the intermediate in the aqueous cleavage of the Si-O bond of Si(OSiH3)(CH3)2-OSiH3 (a cluster model of a low-k organosilicate) by HF2⁻, 3 further explicit waters, etchant at 1 mol/L, associative path; at this point: adduct | ωB97M-V/SMD//B3LYP-D4 | Wiberg bond order between the central Si and the leaving O 0.41 | IAO-derived charge of the silicon center 1.69 e | q_IAO(leaving O) -0.94 e | Wiberg bond index of the newly formed Si–F bond 0.41
Ba-doped polar orthorhombic HfO2 (Pca2₁) with Ba on 3.12% of cation sites and charge-compensating vacancies on 1.56% of O sites, (111) film at -1% biaxial strain, one quasi-random Hf31BaO63 cell | r2SCAN+rVV10 | ⟨Z*⟩ of Ba 2.87 e | ⟨Z*⟩ of Hf 5.18 e | ⟨Z*⟩ of O -2.60 e
isolated Cu adatom on Mo(110) under 3% biaxial compressive strain | DFT (PBEsol) (remark: the same calculation in r2SCAN+rVV10 missed its lab check on metal adatoms) | adsorption energy relative to the free atom (negative = bound) -3.731 eV
an isolated pair of neutral Ge and Hg atoms, lowest electronic state found, relative to the separate atoms | scalar-relativistic MP2 (remark: not checked against measurements) | interatomic potential energy U(r) at r = 0.9 Å 341.4 eV | interatomic potential energy U(r) at r = 1 Å 215.0 eV | interatomic potential energy U(r) at r = 1.1 Å 134.5 eV | interatomic potential energy U(r) at r = 1.2 Å 84.58 eV | interatomic potential energy U(r) at r = 1.3 Å 53.54 eV | interatomic potential energy U(r) at r = 1.4 Å 34.00 eV
gas-phase dissociation GaMe(OMe)⁺ → Ga(OMe)⁺ + CH3 | ωB97M-V//ωB97X-D3(BJ) (remark: not checked against measurements) | E_diss at 0 K 3.20 eV
t-ZrO2, lead substituting for zirconium (Pb_{Zr}) | r2SCAN meta-GGA | r_min(Pb–O), charge state q = 0 2.11 Å | lead displacement from the lattice site in the 0 charge state 0.00 Å
cubic diamond (C), hydrogen in an interstitial position (H_{i}), charge +1, C1 but nearly C2 symmetry, local vibrational mode: the highest of 2, an asymmetric C-H-C stretch | RPBE at r2SCAN's lattice (remark: rough, as the stretch pulls hard on its neighbours) | ω_harm (96-site cell, 1 k-point) 2874 cm^-1
F/Al(110) with 6.7 F atoms nm⁻² adsorbed on the originally clean surface, reaction F(g) → F(surface), 0.90 nm² cell | rev-vdW-DF2//r2SCAN+rVV10 (remark: r2SCAN+rVV10 missed its lab check; a rebuilt layer, which a real surface needn't reach) | mean reaction energy between zero coverage and this coverage -5.73 eV
Q³ α-cristobalite SiO2(101) surface (4.9 SiOH nm⁻²), band of the antisymmetric C-H stretch of CH3 bonded to N (the 2nd highest in wavenumber of 3 such; 4 modes per cell) at the reacting site after the step O-H* + Hf(NEtMe)4 → O-Hf(NEtMe)3* + HNEtMe, 1.6 nm² cell | rev-vdW-DF2 (remark: not checked against measurements; the product may have lower forms) | per-cell infrared absorption intensity for light polarized normal to the surface 7.2 km/mol
OH-terminated amorphous TiO2 (4.1 OH nm⁻²), reaction [C6H6N]* + TiCl4 → Cl* + [C6H6N]TiCl3 at a full inhibitor layer of aniline (bound by aniline + OH* → C6H6N* + H2O; 2.7 per nm²), less one molecule per cell,, 1.46 nm² cell, gas at 10 Pa | transition-state theory on r2SCAN+rVV10 (remark: not checked against measurements; from a constrained structure, not a true saddle; in the adsorbed product the ligand only bridges to the surface; one patch of a glass that a learned potential made; the products lie above the transition state; with estimated vibrations) | base-10 logarithm of the per-site net rate in s⁻¹ at 150 °C, assuming no competing reactions -5.2 | base-10 logarithm of the per-site net rate in s⁻¹ at 250 °C, assuming no competing reactions -0.7 | base-10 logarithm of the per-site net rate in s⁻¹ at 350 °C, assuming no competing reactions 2.3
Si(100)-(2×1), with one OH and one H on each dimer, and every OH on the same side of the row, C atom (in C12H33HfN4; bonded to 3 H and N; one of 4 alike) of reacted Hf(NEtMe)4 (turned into C12H33HfN4 (with H from the slab, on O)), coverage 0.42 per nm² | HSE06 ΔSCF on r2SCAN+rVV10 geometries (remark: not checked against measurements; other products may be lower) | C 1s BE shift with respect to C attached to 3 H and one N in gas-phase tetrakis(ethylmethylamino)hafnium -1.26 eV
HfO2 (Pca21), C on O's site next to interstitial H, in its lowest form at each charge | DD-r2SCAN (remark: its two charges lie on unlike sites or axes; not checked against measurements) | trap level Et − Ev (+1/-1) 3.33 eV | rate of change with pressure of ET − EV for the (+1/-1) level 4 meV/GPa | pressure coefficient of the (+1/-1) transition level relative to the conduction band, as depth below the CBM 8 meV/GPa
interstitial hydrogen in amorphous InGaZnO4 quenched at 270 K/ps, 168-atom sample no. 8, Fermi level at the conduction band minimum, against ½H2 | HSE06 (relaxed in HSE06) (remark: a learned potential made the glass; the activation energy is too high, to judge by measurements) | E_f + Em (lowest formation energy, long-range migration barrier), q = +1 0.31 eV
CH3C(CH3)N adsorbed on Co(0001) | rev-vdW-DF2 (remark: this method missed its lab check) | formation energy relative to CH4(g), NH3(g) and H2(g) 1.69 eV
cyclo[C(C)CHCHCHCH]* → cyclo[C(C)CCHCHCH]* + H* on Rh(111) | rev-vdW-DF2 (remark: this method missed its lab check) | forward barrier Ea,fwd, referenced to the adsorbed reactant 1.14 eV
corundum (Al2O3), silicon in an interstitial position (Si_{i}), in the lowest form on its migration path | DFT (PBEsol) (remark: depends on the cell's size; a rival form or path lies close; not checked against measurements) | relaxation volume of the defect with charge +4, electron chemical potential at the VBM 15.5 Å3 | Ω_rel for q = +4 with EF at the conduction-band minimum 48.2 Å3
α-quartz GeO2, vacancy-vacancy pair (Va_{O}–Va_{O}), charge +1, spin 1/2, about C1 symmetry, nucleus: Ge with 3 O at 1.76 to 1.77 Å and 1 Ge at 2.56 Å, 2.56 Å from the atom with the most spin | HSE06 hybrid DFT (remark: this charge is never the stable one; the isotropic part lacks core polarization) | ⁷³Ge hyperfine principal value A1 (ordered by increasing magnitude) -248 MHz | ⁷³Ge A-tensor principal component (second largest in magnitude) -249 MHz | largest-magnitude principal value of the ⁷³Ge hyperfine tensor -273 MHz
pristine iridium (111) substrate, Cl atom (in Cl2Si; bonded to Si) of reacted Si2Cl6 (split into Cl2Si (on Ir), Cl3Si (on Ir) and Cl (on Ir)), coverage 0.98 per nm² | RPBE ΔSCF on r2SCAN+rVV10 geometries (remark: not checked against measurements; other products may be lower) | Cl 2p3/2 XPS chemical shift referenced to Cl bonded to Si in the free Si2Cl6 molecule after addition of the adsorbate-free surface's work function -2.13 eV
amorphous indium gallium zinc oxide with an atomic ratio of In:Ga:Zn = 5:1:6, O atom (neighbours Zn at 2.06 Å (which has 4 O), In at 2.09 Å (4 O), In at 2.12 Å (5 O); 2.04 Å from the defect) at an O vacancy (charge +2; the missing O was bonded to 4 In; nearest metals In at 1.8 Å, In at 2.2 Å, In at 2.2 Å, In at 2.8 Å and In at 3.6 Å) | r2SCAN with a full core hole (remark: such values missed their lab check; a learned potential made the glass; includes a lasting rearrangement of the glass) | O K-edge absorption onset shift relative to the same atom without the defect -0.93 eV | O K-edge XAS centroid shift vs. the same atom in the defect-free structure -0.39 eV
beta-Si3N4 (P63/m), hydrogen-phosphorus pair (H_{i}–P_{Si}), charge -1, spin 1/2, about C1 symmetry, nucleus: Si with 4 N at 1.72 to 1.74 Å, 2.59 Å from the atom with the most spin | r2SCAN on HSE06 geometries (remark: this charge is never the stable one; the isotropic part lacks core polarization) | isotropic hyperfine interaction with the ²⁹Si nucleus -13.8 MHz | axial component b of the ²⁹Si hyperfine tensor (A∥ = a + 2b) -1.73 MHz
pristine tungsten (110) substrate, O atom (bonded to C, and to 2 W of the surface) of intact adsorbed EtCOOH, coverage 0.88 per nm² | RPBE ΔSCF on r2SCAN+rVV10 geometries (remark: not checked against measurements) | core-level O 1s binding-energy shift (relative to O bonded to C in gaseous EtCOOH, after adding the adsorbate-free surface's work function) -1.67 eV
InP (F-43m) with C replacing 1.56% of the P atoms (3.1×10²⁰ cm⁻³), periodic array of neutral dopants, at the undoped r2SCAN+rVV10 lattice, no spin-orbit coupling | TASK on r2SCAN geometries (remark: not checked against measurements) | computed intrinsic band gap of the host material 1.835 eV
amorphous indium gallium zinc oxide with an atomic ratio of In:Ga:Zn = 5:1:3, O atom (bonded to 2 In and 2 Zn; 3.08 Å from the defect) at an O vacancy holding one H (charge +1; as H on metal; the missing O was bonded to 2 In, 1 Ga and 1 Zn; nearest metals In at 2.0 Å, In at 2.2 Å, Zn at 2.5 Å, Ga at 2.8 Å and Zn at 3.6 Å) | HSE06 on r2SCAN geometries (remark: such values missed their lab check; a learned potential made the glass; the structure isn't a minimum in HSE06) | ¹⁷O quadrupole coupling C_Q (eQV_zz/h) -2.04 MHz
atomic H adsorbed on Si-terminated C54-TiSi2(111) precovered with 10.3 Cl per nm², 1.36 nm² cell | rev-vdW-DF2 (remark: the surface itself rearranges; the layer rearranges into a lower form than its reference; an adsorbed state may be short-lived; the layer has a lower arrangement that the search missed; may include a further rebuilding of the surface) | Bader charge on the adsorbate (net) -0.61 e | ΔΦ (after minus before adsorption) 0.01 eV | wavenumber of the stiffest harmonic adsorbate mode 1548 cm^-1